HSE06@PBE run on HfSn3Se6S2, freestanding sheet finished: electron affinity χ = 5.63 eV
PBE run on cubic Li4Zn4AsP3 in P-43m, C incorporated on the As sublattice, 1/4 substitution finished: a-axis lattice constant = 5.741 angstrom, ⟨d⟩ from the doped site to its 8 NNs = 2.245 angstrom, volume change per atom = -3.116 %
r2SCAN run on monoclinic Cd3SeTe2 in C2, neutral Se monovacancy, supercell size: 24 atoms, reference: pure elements finished: defect formation enthalpy ΔH_f = 2.51 eV
LDA run on rhombohedral HfNbCN in R3m, (11-20) slab, 9.4 Å thin film finished: calculated energy band gap = 0.00 eV
PET-MAD-S 1.6 (machine-learned potential) run on orthorhombic Sn2SSe in Pmn21, (100) slab, 6.2 Å thin film finished: specific surface energy = 0.51 J/m2
PBE run on monoclinic Y2ScInAl8N12 in Cm finished: calculated energy band gap = 2.83 eV
HSE06@PBE run on wurtzite MgTe in P63mc, (10-10) slab, 7.9 Å thin film finished: calculated energy band gap = 3.31 eV; vs observed: bulk MgTe (β, wurtzite, P63mc): band gap 3.49 eV (direct)
rev-vdW-DF2 run on MnP-type PtGe in Pnma, As incorporated on the Ge sublattice, 1/16 substitution (remark: doubtful: it includes the strain energy of another functional's geometry) finished: ΔE_sub = 0.62 eV
MS2 run on orthorhombic TaWGeSi3 in Amm2, (010) slab, 6.9 Å thin film finished: calculated energy band gap = 0.00 eV
revPBE run on cubic BaSrTi2O6 in Fm-3m (remark: doubtful: it includes the strain energy of another functional's geometry) finished: energy of mixing ΔE_mix (reference states: SrTiO3 and BaTiO3, both in space group I4/mcm) = 6.074 meV/atom
PBEsol run on wolframite-type ScTaO4, (010) slab, 11.4 Å thin film finished: specific surface energy = 0.94 J/m2
PBE run on orthorhombic ZrWS2 in Pmm2, neutral S monovacancy (next to 4 W and 2 Zr), 32 atoms per supercell finished: mean radial shift ⟨Δr⟩ of the defect's first neighbours (negative if inward) = 0.004 angstrom, maximum host-atom displacement Δr_max = 0.087 angstrom